Ni(tmeda) adsorbed on Ni-terminated δ-Ni2Si(100) (axes b < a < c), tmeda: tetramethylethylenediamine / RPBE//rev-vdW-DF2 (remark: the same calculation in rev-vdW-DF2 missed its lab check) / formation energy (against Ni(s), CH4(g), NH3(g) and H2(g)) 6.30 eV
cubic strontium titanium oxide in Pm-3m, no. 221, Si at the Ti position, at the chemical-potential limit giving the lowest formation energy, Δμ(Si) = -0.34 eV, Δμ(Ti) = -1.28 eV (elemental references) / r2SCAN with HSE06 band edges (remark: not checked against measurements) / formation energy with Fermi level at valence band top (charge +2) 0.14 eV / formation energy with Fermi level at valence band top (charge 0) 1.15 eV / formation energy with Fermi level in mid gap 1.15 eV
iridium in Fm-3m, no. 225, free-standing (111) slab, 0.67 nm thick,, 3 layers of atoms, upper face decorated with ordered fluorine adatoms (7.8 nm⁻²), J ∥ [10-1], T = 300 K / PBEsol on rescaled r2SCAN geometries (remark: not checked against measurements) / ballistic conductance per width (Fermi level shifted by -0.2 eV) 14.4 G₀/nm / ballistic conductance per width (Fermi level shifted by -0.1 eV) 13.9 G₀/nm / ballistic conductance per width (Fermi level shifted by +0.1 eV) 14.2 G₀/nm / ballistic conductance per width (Fermi level shifted by +0.2 eV) 14.2 G₀/nm
a-InGaZnO$_4$ cooled at a rate of 3 × 10¹² K/s, Ga atom (neighbours O at 1.81, 1.86, 1.88 and 1.90 Å; H at 2.10 Å; nearest metal Zn at 2.97 Å; 2.1 Å from the defect) at interstitial H (charge 0; as H on metal; nearest metals Zn at 1.7 Å, Ga at 2.1 Å, Zn at 2.8 Å, Ga at 3.2 Å and In at 3.4 Å) / LAK on r2SCAN geometries (remark: a learned potential made the glass; the isotropic part lacks core polarization; this form is never the stable one in HSE06) / isotropic ⁶⁹Ga hyperfine coupling -99.0 MHz / principal ⁶⁹Ga hyperfine value (smallest in size) -95.0 MHz / principal ⁶⁹Ga hyperfine value (middle in size) -100 MHz / principal ⁶⁹Ga hyperfine value (largest in size) -102 MHz